gaseous Mo(CO)4(CNMe), name: tetracarbonyl(methyl isocyanide)molybdenum | G0W0@ωB97X-D3(BJ)//ωB97X-D3(BJ) (remark: not checked against measurements) | ionization energy of occupied level 7, counted from the highest, degenerate levels grouped 14.3 eV | ionization energy of occupied level 8, counted from the highest, degenerate levels grouped 14.5 eV | ionization energy of occupied level 9, counted from the highest, degenerate levels grouped 14.8 eV | ionization energy of occupied level 10, counted from the highest, degenerate levels grouped 15.3 eV | ionization energy of occupied level 11, counted from the highest, degenerate levels grouped 16.9 eV | ionization energy of occupied level 12, counted from the highest, degenerate levels grouped 17.5 eV
gaseous CoCl(CO), name: carbonylchlorocobalt | G0W0@ωB97X-D3(BJ)//ωB97X-D3(BJ) (remark: not checked against measurements) | ionization energy of occupied level 7, counted from the highest, degenerate levels grouped 11.6 eV | ionization energy of occupied level 8, counted from the highest, degenerate levels grouped 11.8 eV | ionization energy of occupied level 9, counted from the highest, degenerate levels grouped 12.0 eV | ionization energy of occupied level 10, counted from the highest, degenerate levels grouped 12.0 eV | ionization energy of occupied level 11, counted from the highest, degenerate levels grouped 16.9 eV | ionization energy of occupied level 12, counted from the highest, degenerate levels grouped 17.0 eV
gaseous Zr(NMe2)3(SMe), name: tris(dimethylamido)(methanethiolato)zirconium | G0W0@ωB97X-D3(BJ)//ωB97X-D3(BJ) (remark: not checked against measurements) | ionization energy of occupied level 7, counted from the highest, degenerate levels grouped 11.2 eV | ionization energy of occupied level 8, counted from the highest, degenerate levels grouped 11.8 eV | ionization energy of occupied level 9, counted from the highest, degenerate levels grouped 13.1 eV | ionization energy of occupied level 10, counted from the highest, degenerate levels grouped 13.8 eV | ionization energy of occupied level 11, counted from the highest, degenerate levels grouped 14.3 eV | ionization energy of occupied level 12, counted from the highest, degenerate levels grouped 15.0 eV
gaseous Mo(CO)4(SMe2), name: tetracarbonyl(dimethyl sulfide)molybdenum | G0W0@ωB97X-D3(BJ)//ωB97X-D3(BJ) (remark: not checked against measurements) | ionization energy of occupied level 7, counted from the highest, degenerate levels grouped 13.8 eV | ionization energy of occupied level 8, counted from the highest, degenerate levels grouped 14.2 eV | ionization energy of occupied level 9, counted from the highest, degenerate levels grouped 14.4 eV | ionization energy of occupied level 10, counted from the highest, degenerate levels grouped 14.7 eV | ionization energy of occupied level 11, counted from the highest, degenerate levels grouped 14.8 eV | ionization energy of occupied level 12, counted from the highest, degenerate levels grouped 15.0 eV
gaseous SO2Cl, name: chlorodioxosulfur | G0W0@ωB97X-D3(BJ)//ωB97X-D3(BJ) (remark: not checked against measurements) | ionization energy of occupied level 7, counted from the highest, degenerate levels grouped 14.2 eV | ionization energy of occupied level 8, counted from the highest, degenerate levels grouped 14.4 eV | ionization energy of occupied level 9, counted from the highest, degenerate levels grouped 16.8 eV | ionization energy of occupied level 10, counted from the highest, degenerate levels grouped 16.9 eV | ionization energy of occupied level 11, counted from the highest, degenerate levels grouped 17.3 eV | ionization energy of occupied level 12, counted from the highest, degenerate levels grouped 17.6 eV
gaseous MoF2, name: molybdenum difluoride | G0W0@ωB97X-D3(BJ)//ωB97X-D3(BJ) (remark: not checked against measurements) | ionization energy of occupied level 7, counted from the highest, degenerate levels grouped 15.7 eV | ionization energy of occupied level 8, counted from the highest, degenerate levels grouped 16.1 eV | ionization energy of occupied level 9, counted from the highest, degenerate levels grouped 35.2 eV | ionization energy of occupied level 10, counted from the highest, degenerate levels grouped 35.7 eV
gaseous Mo(NtBu)2, name: bis(tert-butylimido)molybdenum | G0W0@ωB97X-D3(BJ)//ωB97X-D3(BJ) (remark: not checked against measurements; a ground state's spin is unsure) | ionization energy of occupied level 7, counted from the highest, degenerate levels grouped 10.0 eV | ionization energy of occupied level 8, counted from the highest, degenerate levels grouped 11.7 eV | ionization energy of occupied level 9, counted from the highest, degenerate levels grouped 12.0 eV | ionization energy of occupied level 10, counted from the highest, degenerate levels grouped 12.3 eV | ionization energy of occupied level 11, counted from the highest, degenerate levels grouped 12.6 eV | ionization energy of occupied level 12, counted from the highest, degenerate levels grouped 12.9 eV
gaseous Co(CO)2(NO)(PMe3), name: dicarbonyl(nitrosyl)(trimethylphosphine)cobalt | G0W0@ωB97X-D3(BJ)//ωB97X-D3(BJ) (remark: not checked against measurements; spin-contaminated) | ionization energy of occupied level 7, counted from the highest, degenerate levels grouped 9.1 eV | ionization energy of occupied level 8, counted from the highest, degenerate levels grouped 10.3 eV | ionization energy of occupied level 9, counted from the highest, degenerate levels grouped 10.9 eV | ionization energy of occupied level 10, counted from the highest, degenerate levels grouped 12.5 eV | ionization energy of occupied level 11, counted from the highest, degenerate levels grouped 14.3 eV | ionization energy of occupied level 12, counted from the highest, degenerate levels grouped 14.4 eV
gaseous MoCl4(NH2), name: amidotetrachloromolybdenum | G0W0@ωB97X-D3(BJ)//ωB97X-D3(BJ) (remark: not checked against measurements) | ionization energy of occupied level 7, counted from the highest, degenerate levels grouped 11.9 eV | ionization energy of occupied level 8, counted from the highest, degenerate levels grouped 12.3 eV | ionization energy of occupied level 9, counted from the highest, degenerate levels grouped 12.7 eV | ionization energy of occupied level 10, counted from the highest, degenerate levels grouped 12.7 eV | ionization energy of occupied level 11, counted from the highest, degenerate levels grouped 12.9 eV | ionization energy of occupied level 12, counted from the highest, degenerate levels grouped 13.2 eV
gaseous RhCp(CO)(CNMe), name: carbonyl(cyclopentadienyl)(methyl isocyanide)rhodium | G0W0@ωB97X-D3(BJ)//ωB97X-D3(BJ) (remark: not checked against measurements) | ionization energy of occupied level 7, counted from the highest, degenerate levels grouped 12.7 eV | ionization energy of occupied level 8, counted from the highest, degenerate levels grouped 12.8 eV | ionization energy of occupied level 9, counted from the highest, degenerate levels grouped 13.3 eV | ionization energy of occupied level 10, counted from the highest, degenerate levels grouped 13.8 eV | ionization energy of occupied level 11, counted from the highest, degenerate levels grouped 14.6 eV | ionization energy of occupied level 12, counted from the highest, degenerate levels grouped 14.8 eV
gaseous HfEtCl, name: chloro(ethyl)hafnium | G0W0@ωB97X-D3(BJ)//ωB97X-D3(BJ) (remark: not checked against measurements; the spin-orbit correction may lower a closed shell slightly too much) | ionization energy of occupied level 7, counted from the highest, degenerate levels grouped 14.8 eV | ionization energy of occupied level 8, counted from the highest, degenerate levels grouped 15.6 eV | ionization energy of occupied level 9, counted from the highest, degenerate levels grouped 20.5 eV | ionization energy of occupied level 10, counted from the highest, degenerate levels grouped 24.2 eV | ionization energy of occupied level 11, counted from the highest, degenerate levels grouped 24.2 eV
gaseous SiH2Cl, name: chlorosilyl radical | G0W0@ωB97X-D3(BJ)//ωB97X-D3(BJ) (remark: not checked against measurements) | ionization energy of occupied level 7, counted from the highest, degenerate levels grouped 17.6 eV | ionization energy of occupied level 8, counted from the highest, degenerate levels grouped 18.2 eV | ionization energy of occupied level 9, counted from the highest, degenerate levels grouped 25.6 eV